Simulation summary

Al1 B3 Ir4 (Pmmm) by DFT-r2SCAN => mean Bader charge (Ir) -0.75 e, mean Bader charge (Al) 2.18 e, mean Bader charge (B) 0.27 e
CH3O7PrS (P43) by r2SCAN+rVV10 shifted to the HSE06 gap (remark: 4f levels left out) => onset of direct absorption at 1 per μm 6.66 eV, calculated onset above band gap 0.22 eV, onset of direct absorption at 10 per μm 7.47 eV, direct absorption at 589 nm 0.00 per μm, efficiency of an ideal solar cell 0.5 μm thick by direct absorption 0.0 %
Bi1 K5 O5 (C2) by r2SCAN + spin-orbit coupling => valence spin splitting 2 meV, conduction spin splitting 0.00 meV, conduction spin splitting coefficient α 0.06 eV Å
Cr2 Fe1 Mn1 (Pmmm) by DFT-r2SCAN => field gradient Vzz (Mn) -1.89 ×10²¹ V/m², field gradient's asymmetry (Mn) 0.34, quadrupole coupling size (Mn) 15.1 MHz, highest NQR line (Mn) 4.42 MHz, field gradient Vzz (Fe) -2.56 ×10²¹ V/m², field gradient's asymmetry (Fe) 0.29